Calculations on tetragonal intermetallic Mg<sub>4</sub>AgGa<sub>5</sub>(101) (#123) (8.9 Å film) with HSE yield a calculated band-gap energy of 0.00 eV.

Calculations on a (010) slab of monoclinic titanium gallium fluoride (TiGa<sub>2</sub>F<sub>8</sub>) (#12) (3.4 Å film) with r²SCAN yield an electron affinity (EA) of 5.46 eV.

Calculations on the neutral point defect Si<sub>Ge</sub> in hexagonal GeSi<sub>5</sub> (#186) (48-atom cell) with HSE yield a mean outward relaxation of the nearest neighbours around the defect of -0.031 Å and a largest displacement of a host atom of 0.039 Å.

With r²SCAN, we obtain for monoclinic intermetallic La<sub>3</sub>Rh<sub>4</sub>Ga<sub>2</sub>(010) (#12) (6.3 Å film) a mean distance to the closest neighbouring atom of 2.543 Å, a film thickness (nucleus to nucleus) of 4.607 Å and a min. internuclear distance of 2.409 Å.

With PET-OMat-S (machine-learned potential), we obtain for Al substituting for Ge in Fe5Ge3 (P63/mcm) (1 in 12) a ΔE<sub>sub</sub> of -0.32 eV.

With r²SCAN, we obtain for the point defect N<sub>P</sub> in B8 AlP (1 in 24) (remark: doubtful) an electronic DOS in a window of about ±0.4 eV centered on the Fermi energy of 0.147 states/eV per atom.

Calculations on a neutral neodymium vacancy (VNd) in hexagonal H3NdO3 (P6_3/m) (relative to the pure elements, supercell of 28 atoms) with r²SCAN (remark: doubtful: the cell isn't fully relaxed) yield a ΔE<sub>f</sub> of 11.92 eV.

With B1WC, we obtain for Si10C9Br (P3m1) (middle pair) (remark: doubtful: it includes the strain energy of another functional's geometry) a pair interaction energy (negative = attractive) of -0.736 eV.